AuHg3 intermetallic (Pm-3m, cubic); DFT (PBE); mean atomic volume 22.6 Å³/atom
ZnAl2ZrN4 (zinc aluminum zirconium nitride) (Pm, monoclinic), at 9 GPa; HSE06@PBE; computed energy band gap 3.94 eV
In3Ga5N8 (Pm), +0.5% biaxial strain in the (001) plane; PW91; mean atomic volume 13.5 Å³/atom
ScInSi2O7 (C2); DFT (PBE); mean atomic volume 12.2 Å³/atom
ScInO3 (scandium indium oxide) (R3c, rhombohedral); DFT (PBE) (remark: without LO-TO splitting); highest Γ-point phonon frequency 606 cm^-1
Cl2CuF2Sb (P4mm, tetragonal); SevenNet-0 (machine-learned potential) (remark: doubtful: it includes the strain energy of another functional's geometry); ΔHf -1.27 eV per atom
Sr2CaTi3O9 (strontium calcium titanium oxide) (P4/mmm, tetragonal), at 1.5 GPa; PET-MAD-S 1.6 (machine-learned potential); mean atomic volume 11.7 Å³/atom
V2InO4 (vanadium indium oxide) (Fd-3m, cubic); DFT-LDA (remark: not the ground state); magnetic moment per atom 0.60 Bohr magnetons per atom
As6BGa5 (Cm, monoclinic); GLLB-SC; computed smallest direct gap 0.636 eV
TaSe2 (tantalum diselenide), atomically thin sheet, on the lattice of MoSe2; PBE+rVV10L; density of states N(E) averaged over approximately EF ± 0.2 eV 0.937 states/eV per atom
ordered Ge1.5Si1.5N4 (C2, monoclinic), -1.2% uniaxial strain along [001]; GLLB-SC (remark: doubtful); orientationally averaged effective hole mass (harmonic average) 1.325 m₀
ordered Ba0.5Ca0.5TiO3 (P4/mmm, tetragonal), +2% uniaxial strain along [001], other dimensions held; r2SCANh; computed smallest direct gap 3.056 eV